compound, symmetry, system, functional, remark, result
ordered Sn0.5Ge0.5, Amm2, -1% uniaxial deformation along [100], GGA-PBEsol, doubtful, ΔE vs. the undeformed cell 1.004 meV per atom
GdMnRuSi2, I-4m2, -, GGA-PBEsol, -, total magnetic moment per atom 0.88 Bohr magnetons per atom
rhombohedral BiAlO3, -, -, r²SCAN, -, GH 77.61 GPa; Young's modulus (Voigt–Reuss–Hill average) 196.4 GPa; elastic modulus C11 318.3 GPa; elastic modulus C12 115.8 GPa; elastic modulus C13 41.99 GPa; elastic modulus C33 247.7 GPa
Hf4GaO8, F-43m, (001) in-plane biaxial strain of -1%, r2SCAN+SOC, -, "D(E) averaged from about 0.4 eV below to about 0.4 eV above EF 0.225 states/eV per atom; ΔE vs. the undeformed cell 1.121 meV per atom; average in-plane normal stress (+ tensile, − compressive) -1.093 GPa"
LaFe2C2, I4/mmm, -, PET-OMat-S (machine-learned potential), -, volume 12.4 Å3/atom
ordered Sr0.5Ca0.5S2, C2/m, -, TASK, -, calculated energy gap 1.10 eV
Sc5SiSeS3, Cm, -, LDA, -, D(E) averaged from about 0.2 eV below to about 0.2 eV above EF 0.454 states/eV per atom
Pd5Cu3, P4/mmm, +2.25% shear deformation between [100] and [001], HSE, -, D(E) averaged from about 0.2 eV below to about 0.2 eV above EF 0.415 states/eV per atom; ΔE vs. the undeformed cell 1.884 meV per atom; τ_shear 1.947 GPa